Simulation summary

At the rev-vdW-DF2 level, the surface reaction CH2CH* + O* ⟶ CH2C* + OH* on the Ru(10-15) slab shows a TS C···H distance (bond cleavage) of 1.32 angstrom, a transition-state H–O distance for the bond being formed of 1.39 angstrom, an abs(ν_imag) at the TS, rigid slab of 1257 cm^-1, a total net Bader charge of the adsorbed species in the TS geometry of -1.15 e and a ZPE correction to E_a,fwd of -0.06 eV.